DFT results

clean Si(100)-p(2×2) with buckled dimers, band of the Si-Si stretch of Si bonded to three C and Si (mixed with the motion of the slab's own bonds; one mode per cell) at the reacting site after the step SiMe3Cl → SiMe3* + Cl*, 1.2 nm² cell / PBEsol (remark: not checked against measurements; the product may have lower forms; rough, from few k-points) / infrared intensity (per cell, summed over both in-plane directions) 13 km/mol
α-cristobalite SiO$_2$(101) surface with 4.9 single silanol groups per nm², band of the antisymmetric deformation of CH3 bonded to Si (4 modes per cell) at the reacting site after the step O-H* + SiMe2(NMe2)2 → O-SiMe2(NMe2)* + HNMe2, 1.6 nm² cell / PBEsol (remark: not checked against measurements; the product may have lower forms) / infrared intensity (per cell, field normal to the surface) 7.9 km/mol